First-principles data

Task: estimate the transition-state theory on HSE06-D3(BJ)//r2SCAN+rVV10 result for the reaction O-AlMe2* + H2O2 → O-AlMe(OMe)* + H2O (oxidant's insertion; following O-H* + AlMe3 → O-AlMe2* + CH4; the grafted Al is bonded to one O and one OH of the surface) on hydroxylated α-Al2O3 substrate, (0001) face, bridging OH site density 15.3 nm⁻² (1.37 nm² cell) (remark: not checked against measurements).
Answer: log10 of the reaction rate per free site in s⁻¹ from the gas at 1 Torr and 100 °C 0.8, log10 of the reaction rate per free site in s⁻¹ from the gas at 1 Torr and 200 °C 0.9, log10 of the reaction rate per free site in s⁻¹ from the gas at 1 Torr and 300 °C 1.0, log10 of the reaction rate per free site in s⁻¹ from the gas at 1 Torr and 400 °C 1.1, log10(k/s⁻¹) from the adsorbed state at 100 °C 4.8 and log10(k/s⁻¹) from the adsorbed state at 200 °C 6.7

Task: estimate the scalar-relativistic CCSD(T) result for an isolated pair of neutral F and Ar atoms (lowest electronic state found, spin-unrestricted) (remark: unlike r2SCAN's).
Answer: net unpaired electron count at an internuclear distance of 0.1 Å 3 and net unpaired electron count at an internuclear distance of 0.2 Å 1

Q: What does r2SCAN+rVV10 give for a full inhibitor layer of (dimethylamino)trimethylsilane (bound by SiMe3(NMe2) → SiC3H9* + C2H6N*) on (110)-oriented W with a (2×1) superstructure of O in threefold hollows (one O per two surface W atoms) (1.70 nm² cell, 1.2 molecules per nm²) (remark: sensitive to the site)?
A: The work function φ is 3.63 eV.

Task: estimate the PBE0-D3(BJ) result for the gas-phase reaction Ge(OMe)4 + HF → GeF(OMe)3 + MeOH.
Answer: size of the imaginary frequency along the reaction coordinate at the transition state 394 1/cm, F-H distance of the breaking bond at the TS 1.247 Å, Ge-O distance of the breaking bond at the TS 1.894 Å, length of the incipient O-H bond at the first-order saddle point 1.106 Å and length of the incipient Ge-F bond at the first-order saddle point 2.165 Å